First-principles data

HfZrSnSe6, neutral Hf vacancy in a sheet, 36-atom cell; DFT (PBE); total spin magnetic moment of the cell: 1.973 μ_B; maximum local spin moment: 0.317 μ_B
antimony telluride (Sb₂Te₃), point defect V_Te[0] (6-fold site) in a sheet, supercell size: 35 atoms; DFT (PBE) (remark: doubtful: the moment doesn't fit the electron count, so bands are partly filled on this k-mesh); total spin magnetic moment of the cell: 1.498 μ_B; maximum local spin moment: 0.057 μ_B
Cs2AgInCl6 double perovskite (Fm-3m), neutral Cs vacancy, 30-atom cell; DFT (PBE) (remark: doubtful); total spin magnetic moment of the cell: 0.168 μ_B; maximum local spin moment: 0.057 μ_B
hexagonal TiSiC₂ (P6₃mc, #186), point defect Bi_Ti, 25% Bi-doped; DFT (PBE); total spin magnetic moment of the cell: 1 μ_B; maximum local spin moment: 0.341 μ_B